Si(100)-(2×1), with one H on each dimer atom, reaction BCl3 → BCl2* + Cl* (opening one of the surface's Si-Si bonds), 1.18 nm² cell; optB88-vdW//r²SCAN+rVV10 (remark: r2SCAN+rVV10 missed its lab check on barriers); activation energy from the adsorbed state 1.75 eV; ΔE‡ relative to the separated reactants 1.39 eV
native copper oxide modeled as Cu2O(100) with 5.6 bridging OH nm⁻², reaction RuCp2 → Ru(C5H5)* + C5H5* (RuCp2 = bis(cyclopentadienyl)ruthenium), 1.43 nm² of surface per supercell; rev-vdW-DF2//r²SCAN+rVV10 (remark: r2SCAN+rVV10 missed its lab check on barriers); activation energy from the adsorbed state 2.73 eV; ΔE‡ relative to the separated reactants 2.07 eV
a-Si3N4 with 4.3 NH2/nm² and 4.3 NH/nm², etch step (*N)Si(OH)3 + H2O(g) → *NH + Si(OH)4(g) (H2O breaking the last Si-N back bond; once the site has reacted with 2 H2O), scission of the 1.75 Å bond at the Si with starting bonds Si-O 1.62, 1.64, 1.64 Å and Si-N 1.75 Å, in-plane cell area 1.16 nm²; HSE06-D3(BJ)//r²SCAN+rVV10 with a CCSD(T) cluster correction (remark: r2SCAN+rVV10 missed its lab check on barriers; its edge-sharing tetrahedra may be unusually reactive; one patch of a glass that a learned potential made; one site of one small amorphous model; the surface is metastable, as it has a lower form); activation barrier relative to the adsorbed reactants 1.79 eV; saddle-point energy relative to the separated-reactant asymptote 1.33 eV; reverse barrier height measured from the adsorbed product state 2.38 eV
TiN(111), with a full layer of F in the places of the next N, reaction F* + aniline → NHPh* + HF, 0.93 nm² cell; rev-vdW-DF2//r²SCAN+rVV10 (remark: r2SCAN+rVV10 missed its lab check on barriers); activation energy from the adsorbed state 2.41 eV; ΔE‡ relative to the separated reactants 1.96 eV
Si0.5Ge0.5(100)-(2×1), with one Cl on each dimer atom, etch step (*Si)SiCl3 + HCl(g) → *SiH + SiCl4(g) (HCl breaking the last Si-Si back bond; once the site has reacted with 2 Cl2), periodic surface cell, 1.22 nm² in area; rev-vdW-DF2//r²SCAN+rVV10 (remark: r2SCAN+rVV10 missed its lab check on barriers; a barrierless path may exist; a higher saddle may lie on the way; includes the strain of a crowded layer; one random arrangement of the alloy; other bonds change too; the saddle covers only a later part of the step); activation energy referenced to the starting configuration of the path 0.95 eV; saddle-point energy relative to the separated reactants -0.23 eV
amorphous InGaZnO4 with 6.9×10¹⁴ OH/cm², reaction O-Mg(C5H5)* + H2O → O-Mg(OH)* + CpH (co-reactant's ligand exchange; following O-H* + MgCp2 → O-Mg(C5H5)* + CpH; the grafted Mg is bonded to one O and one OH of the surface), slab model with a 1.16 nm² lateral cell; HSE06-D3(BJ)//r²SCAN+rVV10 (remark: r2SCAN+rVV10 missed its lab check on barriers; one patch of a glass that a learned potential made); activation barrier relative to the adsorbed state 0.75 eV; ΔETS with reactants at infinite separation as reference -0.16 eV; activation energy of the reverse reaction starting from the adsorbed products 0.27 eV; overall reaction barrier, maximum energy rise from any state to a subsequent state, including product desorption 1.30 eV
m-HfO2(-111) fluorinated to 18.3 F per nm², ligand transfer F* + Zn(CH3)2 → CH3* + ZnF(CH3), which hands CH3 to a top Hf atom (originally bonded to 5 F and 3 O), periodic surface cell, 1.31 nm² in area; ωB97M-V//r²SCAN+rVV10 (remark: r2SCAN+rVV10 missed its lab check on barriers; a lower path may exist; the starting site has a lower form; the surface is metastable, as it has a lower form); activation barrier relative to the adsorbed state 0.78 eV; saddle-point energy relative to the separated reactants 0.31 eV; Ea,rev (from the adsorbed products) 0.65 eV; overall activation energy with desorption included, taken as the largest climb from any state to a later one 1.65 eV
amorphous SiO2 with 4.1 F per nm², reaction F* + RuO4 → RuO4F* (bound by one of its O in the place of that F), 1.45 nm² cell; r²SCAN+rVV10 (remark: this method missed its lab check on barriers; one patch of a glass that a learned potential made; the saddle may be that of another motion; the slab has a lower form); activation energy from the adsorbed state 1.51 eV; ΔE‡ relative to the separated reactants 0.99 eV
pristine Ru(0001), reaction SiMe2(nBu)(NMe2) → C8H20NSi* + H* (by C-H scission; SiMe2(nBu)(NMe2) = butyl(dimethylamino)dimethylsilane), 1.01 nm² of surface per supercell; rev-vdW-DF2//r²SCAN+rVV10 (remark: r2SCAN+rVV10 missed its lab check on barriers; crowded by its periodic images); activation energy from the adsorbed state 0.32 eV; ΔE‡ relative to the separated reactants -1.09 eV
AlN(10-10) surface terminated by one NH2 per top-layer Al and one H per top-layer N, reaction N-AlEt2* + NH3 → N-AlEt(NH2)* + C2H6 (co-reactant's ligand exchange; following N-H* + AlEt3 → N-AlEt2* + C2H6; the grafted Al is bonded to one N and one NH2 of the surface), slab model with a 0.93 nm² lateral cell; RPBE//r²SCAN+rVV10 (remark: r2SCAN+rVV10 missed its lab check on barriers; a higher saddle may lie on the way); activation barrier relative to the adsorbed state 1.07 eV; ΔETS with reactants at infinite separation as reference 1.08 eV; activation energy of the reverse reaction starting from the adsorbed products 2.12 eV
GaN(0001) with a mixed 3:1 OH:H2O termination, one group on every top Ga atom, reaction O-H* + SiMe3(NMe2) → O-SiMe3* + HNMe2 (SiMe3(NMe2) = (dimethylamino)trimethylsilane), 1.05 nm² of surface per supercell; optB88-vdW//r²SCAN+rVV10 (remark: r2SCAN+rVV10 missed its lab check on barriers; the polar slab has an unscreened field; the saddle may be that of another motion; the slab has a lower form); activation energy from the adsorbed state 1.35 eV; ΔE‡ relative to the separated reactants 0.57 eV
amorphous Al2O3 with 7.2 OH per 100 Å² of surface, reaction C3H7Cl2Si* + H* → C3H8 + Cl2Si* at a full inhibitor layer of trichloro(propyl)silane (bound by Si(nPr)Cl3 + H* → SiC3H7Cl2* + HCl; 2.7 per nm²), 1.11 nm² of surface per supercell; rev-vdW-DF2//r²SCAN+rVV10 (remark: r2SCAN+rVV10 missed its lab check on layers' densities and losses; a lower path may exist; one patch of a glass that a learned potential made; the saddle may be that of another motion; the slab has a lower form); energy barrier to reaction 2.24 eV
hydrogen-terminated Ge(111) surface, reaction AsH3(g) + H* → AsH2* + H2(g) (exchange with a surface group; the two bonds swap partners) at a surface Ge atom, slab model with a 1.25 nm² lateral cell; HSE06-D3(BJ)//r²SCAN+rVV10 with a CCSD(T) cluster correction (remark: not checked against measurements); activation barrier relative to the adsorbed state 2.07 eV; ΔETS with reactants at infinite separation as reference 1.85 eV; activation energy of the reverse reaction starting from the adsorbed products 2.50 eV; overall reaction barrier, maximum energy rise from any state to a subsequent state, including product desorption 2.07 eV
pristine W(110), reaction AlEt3 → C6H14Al* + H* (by C-H scission; AlEt3 = triethylaluminium), 1.13 nm² of surface per supercell; optB88-vdW//r²SCAN+rVV10 (remark: r2SCAN+rVV10 missed its lab check on barriers; a lower path may exist; a lower, reacted state exists); activation energy from the adsorbed state 0.39 eV
bare Cu(111), etch step NF3(g) → F (on 3 Cu) + NF2 (on 1 Cu) (NF3 breaking its N-F bond), 0.88 nm² cell; rev-vdW-DF2//r²SCAN+rVV10 (remark: not checked against measurements; a structure isn't fully relaxed); activation barrier relative to the adsorbed state 0.29 eV; saddle-point energy relative to the separated reactants 0.19 eV; Eb,rev 1.79 eV; Ea,overall (largest rise from any state to a later one) 0.29 eV
pristine β-Ga2O3(010), ligand transfer O* + NbF5 → O-NbF4* + F*, which hands F to a top Ga atom (originally bonded to 3 O), periodic surface cell, 1.37 nm² in area; rev-vdW-DF2//r²SCAN+rVV10 (remark: not checked against measurements; a higher saddle may lie on the way; a ligand has nearly transferred in the adsorbed state; the saddle may be that of another motion; the surface is metastable, as it has a lower form); activation barrier relative to the adsorbed state 0.15 eV
otherwise hydrogen-covered (0001) face of 4H-SiC with bilayer steps, reaction C3H8(g) → CH(CH3)2* + H* (dissociative adsorption; CH(CH3)2 goes to the Si atom and H to the C atom) at an atom of a step's edge and a top atom bonded to it (bare C and bare Si), slab model with a 2.62 nm² lateral cell; rev-vdW-DF2//r²SCAN+rVV10 (remark: r2SCAN+rVV10 missed its lab check on barriers); activation barrier relative to the adsorbed state 1.17 eV; ΔETS with reactants at infinite separation as reference 0.79 eV; energy barrier of the reverse step 3.35 eV; Ea,overall (largest energy increase from any state to a later one) 1.17 eV
α-AlF3(01-12) with one added AlF3 unit, ligand transfer F* + AlCl(CH3)2 → CH3* + AlFCl(CH3), which hands CH3 to the added Al atom (originally bonded to 5 F), 1.92 nm² cell; rev-vdW-DF2//r²SCAN+rVV10 (remark: r2SCAN+rVV10 missed its lab check on barriers; a higher saddle may lie on the way; the barrier may be largely the molecule's release from another site); activation barrier relative to the adsorbed state 1.81 eV; saddle-point energy relative to the separated reactants -0.15 eV; Ea,rev (from the adsorbed products) 0.25 eV; overall activation energy with desorption included, taken as the largest climb from any state to a later one 1.81 eV
pristine Mo(110), reaction aniline → NHPh* + H* (by N-H scission), 1.12 nm² of surface per supercell; r²SCAN+rVV10 (remark: this method missed its lab check on barriers); activation energy from the adsorbed state 0.92 eV; ΔE‡ relative to the separated reactants -2.55 eV